Computed values

PtFe (100) in C2/m, 17.3 Å film by DFT-r2SCAN => E_vac − EF 4.89 eV
CoRuHfSc in F-43m by DFT-r2SCAN => lattice constant a 6.335 Å, volumetric mass density 10.02 g/cc, mean distance to the closest neighbouring atom 2.743 Å, shortest nearest-neighbor distance 2.743 Å
NbTa2ZrN4 in P-6m2 by DFT-r2SCAN => heat of formation -1.41 eV atom⁻¹
Ba4CaTe5, (11-20) film, about 10 Å thick ({110} on the underlying cubic axes), with Sr for the outermost Ba by DFT-HSE06 => calculated minimum direct band gap 2.475 eV
SnV2 (100) in I4/mmm, 6.5 Å film by DFT-HSE06 => calculated band gap 0.00 eV
PrC3O6H3 in R3m, P substituting for O (3-fold site), 1 in 12 by DFT-PBEsol => total spin moment per cell 3 μ_B, largest local spin magnetic moment μ_spin 1.812 μ_B
MnS6F2 in C2/m, ultrathin sheet, 1 layer by r2SCAN+rVV10 (remark: not the ground state) => IP 5.22 eV
C40 CrSi2 (0001) in P6_222, 12.6 Å film by DFT-HSE06 => calculated band gap 0.43 eV; vs expt.: bulk CrSi2 (C40, P6222): band gap 0.35 eV (thermal gap, resistivity and Hall effect)
TiP2O6F2 in P-3, silicon substituting for phosphorus (Si_P), 1 in 6 by r2SCAN+D3(BJ) => lattice constant a 5.262 Å, lattice parameter c 5.866 Å, doped-site bond distance d_avg, averaged over the 4 nearest neighbours 1.600 Å, lattice volume change on a per-atom basis -0.400 %
Ge5SiC2 in Pm by DFT-r2SCAN => mean Ge NN distance 2.143 Å
GaAlHf4N2 in P2/m by DFT-r2SCAN => density of states N(E) averaged over approximately EF ± 0.4 eV 0.319 states/eV per atom, energy of mixing ΔE_mix (reference states: Hf2GaN and Hf2AlN, both in space group R-3m) 5.200 meV atom⁻¹
Cu3Ag (100) in P4/nmm, 4.1 Å film by DFT-PBEsol => density of states N(E) averaged over approximately EF ± 0.2 eV 0.309 states/eV per atom
RuCs2O2Cl4 in I4/mmm by SevenNet-0 (machine-learned potential) => lowest optical phonon frequency at Γ (imaginary shown as negative) -34.63 cm^-1
SnZn5Ca6 in Immm, neutral missing zinc atom (v_Zn) (site 2 of 3), 24-atom cell by DFT-HSE06 => density of states N(E) averaged over approximately EF ± 0.4 eV 0.445 states/eV per atom
Sn2Te3 in R-3m, neutral interstitial boron atom (B_i), 35-atom cell by rVV10 => density of states N(E) averaged over approximately EF ± 0.4 eV 0.560 states/eV per atom
Fr4ClBr3 in Pm-3m, selenium substituting for bromine (Se_Br), 1 in 12 by DFT-HSE06 => lattice constant a 7.438 Å, doped-site bond distance d_avg, averaged over the 6 nearest neighbours 3.740 Å, lattice volume change on a per-atom basis 0.261 %
Pd3IrSc4 in P4/mmm, silver substituting for palladium (Ag_Pd) (14-fold site), 1 in 12 by r2SCAN+rVV10+SOC => density of states N(E) averaged over approximately EF ± 0.4 eV 0.615 states/eV per atom
Hf4ZrS2Se8 in P3m1, Ta substituting for Hf (site 4 of 4), 1 in 12 by HSE06+D3(BJ) => calculated highest occupied to lowest unoccupied eigenvalue gap 0.000 eV
Pt5In in C2/m, neutral Pt vacancy (site 3 of 3), 36-atom cell by SOGGA => density of states N(E) averaged over approximately EF ± 0.4 eV 0.885 states/eV per atom
Ba2Pt2Al in R-3m, (11-20) surface, 8.7 Å film by DFT-HSE06 => E_vac − EF 2.39 eV
Ru3Zr2Hf in P4/mmm, tungsten substituting for hafnium (W_Hf), 1 in 4 by DFT-PBEsol => energy of substitution 2.46 eV
In6Bi2SbSe3 in C2/m by DFT (LDA) => calculated band gap 0.00 eV
Al2Cu2PtRhTi2 in P-4m2, gallium substituting for platinum (Ga_Pt), 1 in 4 by DFT-r2SCAN => energy of substitution 1.85 eV
CuAgS6 in C2/m by PBEsol+D3(BJ) => calculated band gap 0.00 eV
MoTi4HfN6 (100) in C2/m, 4.5 Å film by PET-OMAD-S (machine-learned potential) => γ_surf 2.81 J/m²
Y3Ca2S6 in C2/m, nitrogen substituting for sulfur (N_S) (site 2 of 2), 1 in 18 by DFT (LDA) (remark: doubtful: it includes the strain energy of another functional's geometry) => energy of substitution 1.39 eV
scheelite-type BaWO4 in I41/a, Cu substituting for W, 1 in 4 by DFT-PBEsol (remark: doubtful) => energy of substitution 12.86 eV
BiCaS2Br (100) in C2/m, 13.2 Å film by HSE12s => calculated band gap 2.03 eV
La3FeGa3Ge2 in P31m, neutral Ga-on-Ge antisite, 27-atom cell, from the pure elements by r2SCAN+rVV10 (remark: doubtful: it includes the strain energy of another functional's geometry) => E_form 0.59 eV
chalcopyrite CuAlSe2 in I-42d by DFT-r2SCAN => elastic stiffness c33 101.1 GPa, elastic stiffness c44 43.13 GPa, Poisson's ratio (Voigt–Reuss–Hill average) 0.309, polycrystalline P-wave velocity 4.885 km s⁻¹, vt (polycrystal) 2.567 km s⁻¹, θD^el 306.9 K
Al6BP7 in R3m, neutral P interstitial, 42-atom cell, from the pure elements by DFT-HSE06 (remark: doubtful: it includes the strain energy of another functional's geometry) => E_form 0.29 eV
Bi2YbO4I in P4/mmm, neutral missing bismuth atom (v_Bi), 32-atom cell by DFT-r2SCAN (remark: doubtful) => density of states N(E) averaged over approximately EF ± 0.4 eV 1.323 states/eV per atom